| compound | space group | case | functional | remark | result |
|---|---|---|---|---|---|
| diamond cubic Si | Fd-3m | Zn on Si's site next to interstitial O, net spin 0 μB at charge 0 and 1 μB at charge -1, in a metastable form at charge 0 | HSE06 | such barriers missed their lab check, and real ones can be far lower | Marcus-theory energy barrier to electron capture, initial charge 0 0.00 eV; activation barrier for capture of a hole at charge -1, Marcus model 0.11 eV |
| HfZrO4 | Pc, no. 7 | Ti-on-Hf substitution, μ_tot(q = +1) = 1 μB, μ_tot(q = 0) = 0 μB | HISS | the same atoms are lower as another defect; the carrier changes its orbital on the way; the host also self-traps holes; such barriers missed their lab check, and real ones can be far lower | activation barrier for capture of a hole at charge 0, Marcus model 0.03 eV |
| monoclinic HfO2 | - | W interstitial defect, μ_tot(q = +2) = 0 μB, μ_tot(q = +1) = 1 μB | r²SCAN | other motions may carry the capture; the carrier changes its orbital on the way; the host also self-traps holes; such barriers missed their lab check, and real ones can be far lower | activation barrier for capture of a hole at charge +1, Marcus model 0.66 eV |
| alpha-Al2O3 | R-3c, no. 167 | Pt-on-Al substitution, μ_tot(q = +1) = 0 μB, μ_tot(q = 0) = 1 μB | DD-r2SCAN | such barriers missed their lab check, and real ones can be far lower | Marcus-theory energy barrier to electron capture, initial charge +1 1.72 eV; classical hole trapping barrier from configuration-coordinate potential energy curves, defect charge 0 before capture 1.96 eV; activation barrier for capture of a hole at charge 0, Marcus model 1.44 eV |
| cubic In2O3 | - | Mg–vacancy defect pair (Mg_In–Vac_O), 6-fold O-coordinated In site, mean distance 2.19 Å, total magnetic moment 1 μB for q = +2 and 0 μB for q = +1, metastable configuration for q = +1 | HSE06 | the host also self-traps holes; from an extrapolated curve; such barriers missed their lab check, and real ones can be far lower | activation barrier for capture of a hole at charge +1, Marcus model 0.19 eV |
| monoclinic Ga2O3 | - | Br-on-O substitution, 3-fold Ga-coordinated O site, mean distance 1.91 Å, total magnetic moment 1 μB for q = +2 and 0 μB for q = +1 | HSE06 | one charge is never the lowest (negative U); from an extrapolated curve; such barriers missed their lab check, and real ones can be far lower | Marcus-theory energy barrier to electron capture, initial charge +2 1.70 eV |
| 4H-SiC | P63mc | C on Si's site next to Cl on C's site, on the hexagonal site of C and the quasi-cubic site of Si, net spin 0 μB at charge +1 and 1 μB at charge 0 | HSE06 | the carrier changes its orbital on the way; depends on the cell's size; such barriers missed their lab check, and real ones can be far lower | Marcus-theory energy barrier to electron capture, initial charge +1 0.00 eV; activation barrier for capture of a hole at charge 0, Marcus model 1.71 eV |
| anatase TiO2 | I41/amd | Al on Ti's site, net spin 1 μB at charge 0 and 0 μB at charge -1 | HSE06 | the same atoms are lower as another defect; from an extrapolated curve; such barriers missed their lab check, and real ones can be far lower | Marcus-theory energy barrier to electron capture, initial charge 0 0.44 eV |
| monoclinic ZrO2 | P21/c, no. 14 | C interstitial defect, net magnetization 1 μB (q = -1), 0 μB (q = -2), metastable geometry for q = -1 | HISS | one charge is never the lowest (negative U); the host also self-traps holes; such barriers missed their lab check, and real ones can be far lower | activation barrier for capture of a hole at charge -2, Marcus model 1.52 eV |
| cubic Y2O3 | Ia-3 | N on O's site, net spin 2 μB at charge +3 and 1 μB at charge +2 | r²SCAN | it has rearranged away from the named sites; one charge is never the lowest (negative U); from an extrapolated curve; such barriers missed their lab check, and real ones can be far lower | Marcus-theory energy barrier to electron capture, initial charge +3 2.16 eV |